{"formula": "SiC", "sg": "P3m1", "case": "uniaxial strain ε = -2% along [1-100]", "xc": "PBEsol+D3(BJ)", "calculated band gap [eV]": 1.35, "experimental value": "unstrained SiC (4H, P63mc): band gap 3.26 eV (300 K)"}
{"formula": "palladium zinc oxide (Pd3ZnO6)", "sg": "Cmmm", "xc": "HSE06", "calculated band gap [eV]": 1.16}
{"formula": "intermetallic Y4Al5Zn", "sg": "Amm2", "case": "uniaxial strain ε = +0.5% along [100]", "xc": "HSE06", "calculated band gap [eV]": 0.00}
{"formula": "TiCrN", "sg": "P4/nmm", "xc": "AM05", "calculated band gap [eV]": 0.00}